Computed values

Within GGA-PBEsol, SnGe (space group P-3m1) is found to have a V/N of 28.7 Å³ per atom.